{"formula": "Ni8ZnP2", "sg": "P-1", "xc": "r2SCAN", "C44 [GPa]": 73.3, "C55 [GPa]": 60.1, "C66 [GPa]": 49.6, "C14 [GPa]": -11.4, "C15 [GPa]": -11.6, "C16 [GPa]": 10.5}
{"formula": "rock-salt CaSe", "sg": "Fm-3m", "measured": "band gap = 3.85 eV (NaCl structure, 2 K, indirect, X-Gamma)", "xc": "HSE06", "computed band-gap energy [eV]": 2.96}
{"formula": "C36H36N2O3Zn", "sg": "C2", "xc": "HSE06", "computed band-gap energy [eV]": 2.67}
{"formula": "C12H16ClN3O2S", "sg": "P-1", "xc": "HSE06", "computed direct band gap [eV]": 4.24, "computed E_g (with SOC) [eV]": 4.22}